Crystal & Case & Theory & Remark & Result \\
\hline
alpha-Al2O3 & point defect F_{O}, charge 0, spin 1/2, about C2 symmetry, nucleus: Al with 5 O at 1.82 to 2.02 Å, with the most spin, mean of 2 alike & PBEsol on HSE06 geometries & this charge is never the stable one & ²⁷Al quadrupolar coupling constant -3.06 MHz; integrated spin magnetization in the atom's Voronoi volume 0.176 electrons \\
AlN & point defect N_{Al}, charge +1, spin 1/2, about Cs symmetry, nucleus: Al with 4 N at 1.86 to 2.11 Å, 3.12 Å from the atom with the most spin & PBEsol on HSE06 geometries & the sign means little, as η is near 1 & ²⁷Al quadrupolar coupling constant 10.3 MHz \\